DFT results

crystal & symmetry & method & remark & result \\
\hline
W$_2$NiB$_2$ (112) surface & Immm & RPBE & - & E$_{ads}$(H) from RPBE -0.66 eV \\
Sc$_3$Te$_2$Se$_2$ & C2/m & DFT (r2SCAN) & - & bulk modulus 54 GPa \\
Ag$_4$Zn$_7$In$_4$SnTe$_{16}$ & I-4 & HSEsol & - & enthalpy of formation -0.41 eV/atom \\
Sb4Te3Se3 & Cm & HSE06+D3 & - & volume 27.9 Å3/atom \\
In$_3$VO$_6$ & R-3 & r²SCANh & the magnetic order is undecided & maximum on-site magnetic moment 1.55 μB; volume magnetization μ$_{0M}$ 0.00 T; min(E$_{non}$-FM) − E$_{FM}$ -1 meV per magnetic atom \\
Nd$_2$RhSi$_3$ & P6/mmm & r²SCAN+rVV10 & 4f moments left out & total magnetic moment per atom 0.00 Bohr magnetons per atom \\
CsHgSbSe$_3$ (132) surface & Cmc2$_1$ & r²SCAN+rVV10 & perhaps lowered by a distortion & surface energy per unit area 0.31 J/m² \\
FeCoB & Fmmm & DFT (r2SCAN) & - & degree of elongation of the equilibrium particle shape 1.044; equilibrium crystal shape (ECS) flatness 1.03; area-weighted mean surface energy from the Wulff construction 2.63 J/m²; E$_f$ of a 5 nm nanoparticle -0.031 eV/atom; sphericity of the equilibrium crystal shape 0.96 \\